Simulation summary

PBEsol run on InGaAlAs3 in Imm2, (010) surface, 8.2 Å film finished: surface energy = 0.7 J/m2
LDA run on Cu2Al5(010) surface in P-1, No. 2, 11.3 Å slab finished: mean distance to the nearest neighbour = 2.544 Å, distance between the film's outermost nuclei = 10.55 Å, shortest distance between two atoms = 2.516 Å
LDA run on TaTiW2 in P2/m, No. 10, point defect Bi(W), with 25% bismuth finished: density of states within about 0.4 eV of the Fermi level = 0.783 states/eV per atom
SevenNet-0 (machine-learned potential) run on HfZrTiGeO8 in P2 finished: shear modulus (Hill average) = 38.76 GPa, Young's modulus (Hill average) = 108.1 GPa, highest zone-centre vibration of the computed cell = 804.9 cm⁻¹, energy of mixing from HfZrTi2O8 and HfZrGe2O8 in the P2 structure = 4.092 meV/atom, Poisson's ratio (Hill average) = 0.395, longitudinal speed of sound in a polycrystal = 6.336 km/s
PET-MAD-S 1.6 (machine-learned potential) run on GeSi5 in P2_1/m, No. 11 finished: volume = 21 Å³/atom
PBE run on w-AlN, point defect Si(N), 1/18 substitution finished: lattice constant a = 3.169 Å, lattice constant c = 5.131 Å, mean distance from the doped site to its 4 nearest neighbours = 2.272 Å, change in volume per atom = 4.943 %
revTPSS run on In3P2As(010) surface in Imm2, No. 44, 18.9 Å slab (remark: doubtful: it includes the strain energy of another functional's geometry) finished: surface energy = 0.6 J/m2
r²SCAN run on Cu4Al3(11-20) surface in R-3m, No. 166, 4.0 Å slab finished: work function = 4.4 eV
PBEsol run on In2GaAs3(100) surface in Imm2, No. 44, 8.4 Å slab finished: mean distance to the nearest neighbour = 2.507 Å, distance between the film's outermost nuclei = 6.892 Å, shortest distance between two atoms = 2.430 Å
r²SCAN run on BaAu5 in P6/mmm, No. 191, point defect La(Ba), 1/6 substitution (remark: doubtful: the k-mesh, or the interpolation on it, may be too coarse) finished: lattice constant a = 5.832 Å, lattice constant c = 4.500 Å
SCAN run on Ta, thin film exposing the (001) face, t ≈ 10 Å, outermost Ta atoms replaced with Au finished: density of states within about 0.2 eV of the Fermi level = 0.889 states/eV per atom
SevenNet-l3i5 (machine-learned potential) run on Mn2Pt2SnSb in R3m finished: bulk modulus = 113 GPa
MACE-MPA-0+D3(BJ) (machine-learned potential) run on Sn2S3Se in Cm, No. 8, point defect V(Se)^× (site 2 of 2), 24-atom simulation cell, with respect to the elemental phases finished: defect formation energy = 1.5 eV
LDA run on VIrO4(100) surface in Cmmm, No. 65, 12.6 Å slab finished: mean distance to the nearest neighbour = 1.879 Å, distance between the film's outermost nuclei = 12.23 Å, shortest distance between two atoms = 1.739 Å
LDA run on MoSeTe in Pnma, sheet, 2 layers finished: ionization energy = 5.2 eV
WC run on TiAu4 in I4/m, (110) surface, 9.1 Å film finished: density of states within about 0.2 eV of the Fermi level = 0.758 states/eV per atom
PBEsol run on TiTaSi4 in Amm2, (010) surface, 5.3 Å film finished: density of states within about 0.2 eV of the Fermi level = 0.632 states/eV per atom
LDA run on MnMoO4 in P2/c, No. 13 (remark: not the ground state) finished: largest spin moment on one atom = 2.060 μB
r2SCAN+rVV10 run on cuprite (Cu2O), point defect F(O), 1/8 substitution (remark: doubtful: it includes the strain energy of another functional's geometry) finished: substitution energy = 1.4 eV
PBEsol run on B2 TiCo(110) surface, 10.5 Å slab finished: net moment = 0.1 μB/atom
vdW-DF-cx run on In2ICl, 2D sheet (remark: doubtful: it includes the strain energy of another functional's geometry) finished: energy of mixing from InI and InCl as such sheets = 39.43 meV/atom
LDA run on LiCaGaAs2(11-20) surface in P3m1, No. 156, 4.2 Å slab (remark: doubtful: it includes the strain energy of another functional's geometry) finished: surface energy = 0.7 J/m2
GFN1-xTB (tight binding) run on GeC7 in P-43m finished: highest zone-centre vibration of the computed cell = 1205 cm⁻¹, energy of mixing from C and Ge in the Fd-3m structure = 960.3 meV/atom
r²SCAN run on SnGeO4 in Cmmm, No. 65 finished: theoretical band gap = 1.3 eV
PBE+D3(BJ) run on TaNbS2Te2 in P-6m2, No. 187, point defect V(Te)^×, cell size N_atoms = 24 (remark: doubtful) finished: density of states within about 0.4 eV of the Fermi level = 0.683 states/eV per atom
PBEsol+D3 run on GaAlN2 in R-3m, No. 166, point defect V(Al)^×, cell size N_atoms = 32 (remark: doubtful: the moment doesn't fit the electron count, so bands are partly filled on this k-mesh) finished: net spin moment of the cell = 0.659 μB, largest spin moment on one atom = 0.035 μB
r²SCAN run on periclase (MgO), point defect V(Mg)^×, cell size N_atoms = 32 finished: net spin moment of the cell = 2 μB, largest spin moment on one atom = 0.172 μB
PBEsol run on zinc-blende SiGe(110) surface, slab thickness 7.9 Å, H-passivated finished: electron affinity = 3.4 eV
PET-MAD-S 1.6+D3(BJ) (machine-learned potential) run on AgInS2(010) surface in Pna2_1, No. 33, 16.3 Å slab finished: surface energy = 0.5 J/m2
PBE run on Hf5CN4 in I4/m, No. 87 finished: lattice constant a = 7.226 Å, lattice constant c = 4.556 Å, density = 13.41 g/cm³, mean distance to the nearest neighbour = 2.268 Å, shortest distance between two atoms = 2.261 Å
PBE+D3(BJ) run on CsK2Na in P4/mmm, No. 123 finished: energy of formation = 0.0 eV/atom
PET-OMat-S (machine-learned potential) run on TaMoN2 in P-3m1 finished: bulk modulus = 341 GPa